ScV2O6 [C2/m, no. 12]; SevenNet-0 (machine-learned potential) (remark: without LO-TO splitting); top zone-centre optical mode: 894 cm^-1